* ordered Mg0.25Cd0.75Se (P-43m), H_i, growth conditions giving the lowest defect formation energy: r2SCAN+rVV10 with HSE06 band edges formation energy with Fermi level in mid gap 1.60 eV
* skutterudite rhodium triphosphide, (2 1 1) surface, top layer 2 Rh, then P: r2SCAN work function 4.29 eV